Simulation summary

metathesis reaction SiBr₄ + SiH₂Cl₂ → SiBr₃Cl + SiH₂BrCl in the gas phase by transition-state theory with Eckart tunneling on r²SCAN-D4//ωB97X-D3(BJ) (remark: not checked against measurements) -> log₁₀ of the second-order rate constant (cm³ molecule⁻¹ s⁻¹) in the infinite-pressure limit at 100 °C -39.8, log₁₀ of the second-order rate constant (cm³ molecule⁻¹ s⁻¹) in the infinite-pressure limit at 200 °C -34.4, log₁₀ of the second-order rate constant (cm³ molecule⁻¹ s⁻¹) in the infinite-pressure limit at 300 °C -30.8, log₁₀ of the second-order rate constant (cm³ molecule⁻¹ s⁻¹) in the infinite-pressure limit at 400 °C -28.3
metathesis reaction MoO₂I₂ + Si₂H₆ → MoH(O)₂I + SiH₃SiH₂I in the gas phase by transition-state theory with Eckart tunneling on PBE0-D3(BJ)//ωB97X-D3(BJ) (remark: not checked against measurements) -> log₁₀ of the second-order rate constant (cm³ molecule⁻¹ s⁻¹) in the infinite-pressure limit at 100 °C -28.7, log₁₀ of the second-order rate constant (cm³ molecule⁻¹ s⁻¹) in the infinite-pressure limit at 200 °C -25.7, log₁₀ of the second-order rate constant (cm³ molecule⁻¹ s⁻¹) in the infinite-pressure limit at 300 °C -23.8, log₁₀ of the second-order rate constant (cm³ molecule⁻¹ s⁻¹) in the infinite-pressure limit at 400 °C -22.4
addition OsO₄(g) + HCl(g) → OsO₃(OH)Cl(g) by transition-state theory with Eckart tunneling on r²SCAN-D4//ωB97X-D3(BJ) (remark: not checked against measurements; may be far slower at low pressure) -> log₁₀ of the second-order rate constant (cm³ molecule⁻¹ s⁻¹) in the infinite-pressure limit at 100 °C -22.4, log₁₀ of the second-order rate constant (cm³ molecule⁻¹ s⁻¹) in the infinite-pressure limit at 200 °C -20.3, log₁₀ of the second-order rate constant (cm³ molecule⁻¹ s⁻¹) in the infinite-pressure limit at 300 °C -18.9, log₁₀ of the second-order rate constant (cm³ molecule⁻¹ s⁻¹) in the infinite-pressure limit at 400 °C -17.9
gas-phase reaction Al(CH3)3 + cyclo[CH2SiH2CH2SiH2] → Al(CH2SiH2CH2SiH2CH3)(CH3)2, second reactant: a molecular model of a carbosilane ring of two Si; surface modeled: a low-k organosilicate by transition-state theory with Eckart tunneling on r²SCAN-D4//ωB97X-D3(BJ) (remark: not checked against measurements) -> log₁₀ of the second-order rate constant (cm³ molecule⁻¹ s⁻¹) in the infinite-pressure limit at 100 °C -27.1, log₁₀ of the second-order rate constant (cm³ molecule⁻¹ s⁻¹) in the infinite-pressure limit at 200 °C -24.6, log₁₀ of the second-order rate constant (cm³ molecule⁻¹ s⁻¹) in the infinite-pressure limit at 300 °C -22.9, log₁₀ of the second-order rate constant (cm³ molecule⁻¹ s⁻¹) in the infinite-pressure limit at 400 °C -21.7
the gas-phase ligand exchange TaF5 + SiCl4 → TaClF4 + SiCl3F by transition-state theory with Eckart tunneling on PW6B95-D3(BJ)//ωB97X-D3(BJ) (remark: not checked against measurements) -> log₁₀ of the second-order rate constant (cm³ molecule⁻¹ s⁻¹) in the infinite-pressure limit at 100 °C -21.9, log₁₀ of the second-order rate constant (cm³ molecule⁻¹ s⁻¹) in the infinite-pressure limit at 200 °C -20.4, log₁₀ of the second-order rate constant (cm³ molecule⁻¹ s⁻¹) in the infinite-pressure limit at 300 °C -19.3, log₁₀ of the second-order rate constant (cm³ molecule⁻¹ s⁻¹) in the infinite-pressure limit at 400 °C -18.6
gas-phase abstraction Ni(acac)2 + H → Ni(CH3C(O)CHC(CH2)O)(acac) + H2, acac: acetylacetonate by transition-state theory with Eckart tunneling on PBE0-D3(BJ)//ωB97X-D3(BJ) (remark: not checked against measurements; a ground state's spin is unsure) -> log₁₀ of the second-order rate constant (cm³ molecule⁻¹ s⁻¹) in the infinite-pressure limit at 100 °C -12.9, log₁₀ of the second-order rate constant (cm³ molecule⁻¹ s⁻¹) in the infinite-pressure limit at 200 °C -12.5, log₁₀ of the second-order rate constant (cm³ molecule⁻¹ s⁻¹) in the infinite-pressure limit at 300 °C -12.2, log₁₀ of the second-order rate constant (cm³ molecule⁻¹ s⁻¹) in the infinite-pressure limit at 400 °C -12.0
vapor-phase oxidative addition (OA) step Co(CH₂CHCH₂)(CO)₂ + H₂O → CoH(CH₂CHCH₂)(OH)(CO)₂ by transition-state theory with Eckart tunneling on PW6B95-D3(BJ)//ωB97X-D3(BJ) (remark: the same calculation in ωB97M-V missed its lab check on rates; may be far slower at low pressure) -> log₁₀ of the second-order rate constant (cm³ molecule⁻¹ s⁻¹) in the infinite-pressure limit at 100 °C -36.0, log₁₀ of the second-order rate constant (cm³ molecule⁻¹ s⁻¹) in the infinite-pressure limit at 200 °C -31.3, log₁₀ of the second-order rate constant (cm³ molecule⁻¹ s⁻¹) in the infinite-pressure limit at 300 °C -28.1, log₁₀ of the second-order rate constant (cm³ molecule⁻¹ s⁻¹) in the infinite-pressure limit at 400 °C -25.9
gas-phase formation of SiCl₃NHN(CH₃)₂ and H₂ from SiHCl₃ and (CH₃)₂NNH₂ by protonolysis by transition-state theory with Eckart tunneling on ωB97M-V//ωB97X-D3(BJ) (remark: this method missed its lab check on rates) -> log₁₀ of the second-order rate constant (cm³ molecule⁻¹ s⁻¹) in the infinite-pressure limit at 100 °C -35.4, log₁₀ of the second-order rate constant (cm³ molecule⁻¹ s⁻¹) in the infinite-pressure limit at 200 °C -31.4, log₁₀ of the second-order rate constant (cm³ molecule⁻¹ s⁻¹) in the infinite-pressure limit at 300 °C -28.7, log₁₀ of the second-order rate constant (cm³ molecule⁻¹ s⁻¹) in the infinite-pressure limit at 400 °C -26.7
the gas-phase reaction WCl5 + cyclo[OSiH2OSiH2] → W(OSiH2OSiH2Cl)Cl4, second reactant: a molecular model of a siloxane ring of two Si; surface modeled: silica by transition-state theory with Eckart tunneling on PW6B95-D3(BJ)//ωB97X-D3(BJ) (remark: not checked against measurements; overstated, as the saddle lies below the reactants; strong spin-orbit coupling is left out) -> log₁₀ of the second-order rate constant (cm³ molecule⁻¹ s⁻¹) in the infinite-pressure limit at 100 °C -9.6, log₁₀ of the second-order rate constant (cm³ molecule⁻¹ s⁻¹) in the infinite-pressure limit at 200 °C -9.6, log₁₀ of the second-order rate constant (cm³ molecule⁻¹ s⁻¹) in the infinite-pressure limit at 300 °C -9.9, log₁₀ of the second-order rate constant (cm³ molecule⁻¹ s⁻¹) in the infinite-pressure limit at 400 °C -10.4
gas-phase protolysis Ru(CH3)Cp(CO)2 + HCl → RuCpCl(CO)2 + CH4 by transition-state theory with Eckart tunneling on ωB97M-V//ωB97X-D3(BJ) (remark: this method missed its lab check on rates; one step's saddle wasn't found in DFT) -> log₁₀ of the second-order rate constant (cm³ molecule⁻¹ s⁻¹) in the infinite-pressure limit at 100 °C -24.6, log₁₀ of the second-order rate constant (cm³ molecule⁻¹ s⁻¹) in the infinite-pressure limit at 200 °C -22.2, log₁₀ of the second-order rate constant (cm³ molecule⁻¹ s⁻¹) in the infinite-pressure limit at 300 °C -20.6, log₁₀ of the second-order rate constant (cm³ molecule⁻¹ s⁻¹) in the infinite-pressure limit at 400 °C -19.4
gas-phase metathesis RuOF₄ + SiH₃N(CH₃)₂ → RuO(N(CH₃)₂)F₃ + SiH₃F by transition-state theory with Eckart tunneling on r²SCAN-D4//ωB97X-D3(BJ) (remark: not checked against measurements; in ωB97M-V at 300 °C it's limited by collisions, so only an upper bound; overstated, as the saddle lies below the reactants) -> log₁₀ of the second-order rate constant (cm³ molecule⁻¹ s⁻¹) in the infinite-pressure limit at 100 °C -9.5, log₁₀ of the second-order rate constant (cm³ molecule⁻¹ s⁻¹) in the infinite-pressure limit at 200 °C -9.5, log₁₀ of the second-order rate constant (cm³ molecule⁻¹ s⁻¹) in the infinite-pressure limit at 300 °C -9.4, log₁₀ of the second-order rate constant (cm³ molecule⁻¹ s⁻¹) in the infinite-pressure limit at 400 °C -9.4
gas-phase formation of SiHClI₂ and H₂ from SiH₂I₂ and HCl by protonolysis by transition-state theory with Eckart tunneling on r²SCAN-D4//ωB97X-D3(BJ) (remark: the same calculation in ωB97M-V missed its lab check on rates) -> log₁₀ of the second-order rate constant (cm³ molecule⁻¹ s⁻¹) in the infinite-pressure limit at 100 °C -31.9, log₁₀ of the second-order rate constant (cm³ molecule⁻¹ s⁻¹) in the infinite-pressure limit at 200 °C -27.8, log₁₀ of the second-order rate constant (cm³ molecule⁻¹ s⁻¹) in the infinite-pressure limit at 300 °C -25.2, log₁₀ of the second-order rate constant (cm³ molecule⁻¹ s⁻¹) in the infinite-pressure limit at 400 °C -23.2